ordered BaSe0.5Te0.5 in R-3m by HSE => calculated band gap 2.42 eV
ordered Hf0.75Ti0.25Te2 in R-3m, 2D form, 1 layer thick by rev-vdW-DF2 => calculated band gap 0.00 eV
Mg3IrCu2 in P-3m1 by rev-vdW-DF2 => calculated band gap 0.00 eV
Au6PdMg (110) in Fmmm, 11.7 Å thick layer by HSE => calculated band gap 0.00 eV
BiCu2Ba2S5 (010) in C2/m, 4.0 Å thick layer by HSE => calculated band gap 0.00 eV
Si4C (11-20) in R-3m, 3.5 Å thick layer by AM05 => calculated band gap 0.00 eV; vs lab value: Si0.8C0.2 (alloy, amorphous): band gap 2.0 eV (film, plasma-deposited from SiH4 and C2H4)
AlZn3Sc2 (10-10) in P6_3/mmc, 9.1 Å thick layer by HSE => calculated band gap 0.00 eV
TaZrSi in P4/nmm by HSE => calculated band gap 0.00 eV
Mg3Ir2PtIn3 in P-62m, (10-10) surface, 6.6 Å film by TM => calculated band gap 0.00 eV
Mo4TaSe10 in P1, 2D form, 1 layer thick by HSE06+D3(BJ) => calculated band gap 0.00 eV
ScBiTe3 in R3m, sheet, 2 layers by r²SCAN => calculated band gap 0.41 eV
ordered Mg0.4Hg0.2Zn0.4Te (100) in Imm2, 8.9 Å thick layer by GGA-PBEsol => calculated band gap 1.72 eV
AlGa2Mg3, (010) thin film, approximately 7 Å in thickness, {001}-oriented with respect to the parent tetragonal axes by HSE12+SOC => calculated band gap 0.00 eV
Ni3Ti3Ge2Si (10-10) in P-62m, 5.3 Å thick layer by GGA-PBEsol => calculated band gap 0.00 eV
GaCuMg4 (001) in C2/c, 4.8 Å thick layer by r²SCAN => calculated band gap 0.00 eV
LaAuZn2In in I-4m2, (100) surface, 6.5 Å film by HSE => calculated band gap 0.00 eV
ZrSe2Br2 in P-1, sheet, 1 layer by SCAN+rVV10 => calculated band gap 1.72 eV
Ca2Ir2GaAl in C2/c, (001) surface, 6.2 Å film by GGA-PBEsol => calculated band gap 0.00 eV
Ir2PdSi2 in P4/mbm, (100) surface, 14.0 Å film by mBEEF => calculated band gap 0.00 eV
ordered LaIn0.5Ga0.5 in Fm-3m by HSE12 => calculated band gap 0.00 eV
V2Ta2C3 in C2/m by r²SCAN => calculated band gap 0.00 eV
Cu5IrZr6 (010) in Cmmm, 20.4 Å thick layer by HSE => calculated band gap 0.00 eV
TiBa2S3Se (010) in Immm, 7.3 Å thick layer by HSE => calculated band gap 0.78 eV
1T-palladium diselenide (11-20), 7.5 Å thick layer by r²SCAN => calculated band gap 0.00 eV; vs lab value: bulk PdSe2 (distorted pyrite-type orthorhombic, Pbca): band gap 0.4 eV